When the tin–lithium complex (Sn$_{\mathrm{Hf}}$–Li$_{\mathrm{i}}$) in monoclinic hafnium(IV) oxide (space group P2$_1$/c) (charge +1, atom: Sn with 7 O at 2.05 to 2.53 Å and 1 Li at 2.41 Å, part of the defect) is calculated with DFT-r2SCAN, the Bader charge of Sn (ground state) is 2.52 e.